Simulation summary

PET-MAD-S 1.6 (machine-learned potential) run on ZrSnO₄ (Cmmm), superlattice period 1 + 1 finished: mean lattice thermal conductivity at 300 K = 29.64 W/(m K), mean lattice thermal conductivity at 300 K with a single isotope of each element = 30.54 W/(m K)
DFT (r2SCAN) run on In2Ga3P3As2 (R3m), +1.5% biaxial strain in the (11-20) plane, other dimensions held finished: energy relative to the unstrained cell = 5.670 meV/atom, mean in-plane stress, positive in tension = 2.500 GPa
PBE0-1/3 run on Mg₅HgO₆ (P6̄m2) finished: computed band gap = 2.43 eV
hybrid DFT (HSE06) run on NiAs-type ScTe, uniaxial strain ε = +3% along [112̄0] finished: volume = 25.7 Å³/atom
rVV10 run on TaPt₂SSe₅ (P3m1), at 2 gigapascals finished: volume = 21.2 Å³/atom
r²SCAN+D3(BJ) run on Sc₃GaC (P6₃/mmc), lattice parameters set to Sc₃GaO values finished: computed band gap = 0.00 eV
hybrid DFT (HSE06) run on ZnSiPSb (I2₁2₁2₁) finished: computed band gap = 1.11 eV
DFT-PBEsol run on Pb4Se2STe (Cm) (remark: doubtful) finished: hole mass (harmonic mean over directions) = 0.107 m_e